Task: estimate the DFT (PBEsol) result for rhombohedral yttrium indium gallium oxide YIn₂GaO₆ (R3, no. 146).
Answer: mean electron effective mass 0.25 m_e

Q: What does GFN1-xTB (tight binding) give for W3MoS8 (Imm2) (+1.5% biaxial strain in the (010) plane)?
A: The mean electron effective mass is 0.72 m_e.

Q: What does DFT (r2SCAN) give for monoclinic GeSi₂N₄ (P2₁/m, no. 11) (+2% biaxial strain in the (001) plane)?
A: The mean electron effective mass is 0.40 m_e.

Task: estimate the DFT (PBE) result for weberite-type Y₃TaO₇ (C222₁, no. 20).
Answer: mean electron effective mass 1.16 m_e

Task: estimate the mBJ result for monoclinic bismuth lead tantalum oxide BiPb₂TaO₆ (C2/m, no. 12).
Answer: mean electron effective mass 0.59 m_e

Task: estimate the DFT (PBE) result for Al2B3N5 (R3m) (+3% uniaxial strain along [0001], other dimensions held).
Answer: mean electron effective mass 0.47 m_e

Q: What does TPSS give for tetragonal lead zirconium tin oxide Pb₂ZrSnO₆ (P4/mmm, no. 123) (at 16 GPa)?
A: The mean electron effective mass is 0.26 m_e.

Task: estimate the WC result for trigonal yttrium indium aluminum nitride YInAlN₃ (P3m1, no. 156).
Answer: mean electron effective mass 0.43 m_e

Q: What does optB88-vdW give for monoclinic Al₆P₅As (Cm, no. 8) (remark: doubtful)?
A: The mean electron effective mass is 0.34 m_e.

Task: estimate the GFN1-xTB (tight binding) result for an isolated sheet of B₂PN (-1.6% uniaxial strain along a shortest lattice vector).
Answer: mean electron effective mass 0.54 m_e

Task: estimate the DFT (PBEsol) result for orthorhombic calcium magnesium manganese oxide CaMgMnO₄ (Fmm2, no. 42) (remark: doubtful).
Answer: mean electron effective mass 0.40 m_e

Q: What does rev-vdW-DF2 give for trigonal CdGe₂Br₆ (P3̄m1, no. 164)?
A: The mean electron effective mass is 0.34 m_e.

Task: estimate the r2SCAN+D3(BJ) result for monoclinic Al₂Ga₆Te₃Se₃S₂ (Pm, no. 6) (at 3 GPa).
Answer: mean electron effective mass 0.53 m_e

Task: estimate the DFT (PBEsol) result for orthorhombic zinc selenite (ZnSeO₃) (Pbca, no. 61).
Answer: mean electron effective mass 0.97 m_e

Q: What does DFT (PBEsol) give for orthorhombic LaTaN₂O (Fmmm, no. 69) (+1% uniaxial strain along [010])?
A: The mean electron effective mass is 0.34 m_e.

Q: What does DFT (PBE) give for orthorhombic Ge₂N₂O (Cmc2₁, no. 36) (+2% biaxial strain in the (100) plane, other dimensions held)?
A: The mean electron effective mass is 0.30 m_e.

Task: estimate the DFT (LDA) result for rock-salt silver monochloride (Fm3̄m, no. 225) (+1.5% uniaxial strain along [110]).
Answer: mean electron effective mass 0.25 m_e
Experiment gives unstrained AgCl (Fm-3m) an electron mass of 0.43 m_e (polaron).

Task: estimate the DFT (PBEsol) result for monoclinic indium gallium nitride InGa₂N₃ (Cm, no. 8) (-3% uniaxial strain along [010]).
Answer: mean electron effective mass 0.09 m_e

Task: estimate the AM05 result for rhombohedral scandium indium oxide ScInO₃ (R3c, no. 161) (at 3 GPa).
Answer: mean electron effective mass 0.40 m_e

Task: estimate the DFT (LDA) result for monoclinic Sn₂Ge₂SeTe₃ (Cm, no. 8) (+1.6% uniaxial strain along [001]).
Answer: mean electron effective mass 0.14 m_e

Q: What does rev-vdW-DF2 give for tetragonal Al₃P₂As (I4̄m2, no. 119) (remark: doubtful)?
A: The mean electron effective mass is 0.33 m_e.

Q: What does mBJ give for cubic magnesium yttrium arsenide Mg₃Y₂As₄ (P4̄3m, no. 215) (+1.5% biaxial strain in the (001) plane, other dimensions held)?
A: The mean electron effective mass is 0.53 m_e.

Q: What does DFT (PBEsol) give for an isolated sheet of Bi₂Te₂Se (+0.8% biaxial strain in its plane)?
A: The mean electron effective mass is 0.08 m_e.

Task: estimate the DFT (PBEsol) result for rock-salt strontium monosulfide (Fm3̄m, no. 225) (at 3 GPa).
Answer: mean electron effective mass 0.38 m_e